Calculated properties

a threefold-coordinated C atom with one dangling bond and three Si neighbours, near the interface between SiO2 and the polar (0001) and (000-1) faces of 4H-SiC (model no. 2) (0.9 Å into the 4H-SiC from interface 2, the C face, (000-1), of 4H-SiC against SiO2) was studied in HSE (remark: one site in one model), where its net spin moment (charge state 0) equals 1 μB, its length of the C atom's shortest bond, to Si (charge state 0) equals 1.837 Å, its intrinsic atomic orbital (IAO) charge of the C atom (charge state 0) equals -0.82 e and its largest Hirshfeld spin of one atom, on C (charge state 0) equals 0.61 μB.